DFT results

Calculations on La2Au4GaSn3 [No. 115] with r2SCAN yield a DOS at the Fermi level of 0.36 per eV per atom. With r2SCAN, we obtain for Pd2Pt6In [No. 136] a DOS at the Fermi level of 0.98 per eV per atom. With r2SCAN, we obtain for Mg5Pd4Sn [No. 123] a DOS at the Fermi level of 0.33 per eV per atom. With r2SCAN, we obtain for Ba2Pd3In [R-3m] a DOS at the Fermi level of 0.64 per eV per atom. Calculations on RuRh8 [No. 139] with r2SCAN yield a DOS at the Fermi level of 1.03 per eV per atom. Calculations on NaAgMnTe3 [No. 11] with r2SCAN+rVV10 yield a DOS at the Fermi level of 0.32 per eV per atom. With r2SCAN, we obtain for La2MnPd4Ge3 [No. 115] a DOS at the Fermi level of 0.46 per eV per atom. Calculations on ScIr2Si [Cmcm] with r2SCAN yield a DOS at the Fermi level of 0.64 per eV per atom. Calculations on CaNiAl3 [No. 11] with r2SCAN yield a DOS at the Fermi level of 0.42 per eV per atom. Calculations on Ba2CuAl [R3m] with r2SCAN+rVV10 yield a DOS at the Fermi level of 0.66 per eV per atom. With r2SCAN, we obtain for Li4ZrNbTe2O12 [No. 1] a DOS at the Fermi level of 0.12 per eV per atom. With r2SCAN, we obtain for Y3RhPd2 [No. 123] a DOS at the Fermi level of 0.58 per eV per atom. With r2SCAN, we obtain for Sr2CuZnGa2 [No. 72] a DOS at the Fermi level of 0.52 per eV per atom. Calculations on Na4CeIn3S8 [No. 166] with r2SCAN yield a DOS at the Fermi level of 0.14 per eV per atom. With r2SCAN, we obtain for Fe3Se4 [No. 12] a DOS at the Fermi level of 0.43 per eV per atom. With r2SCAN, we obtain for ordered SrZn2In0.5Ga1.5 [No. 115] a DOS at the Fermi level of 0.36 per eV per atom.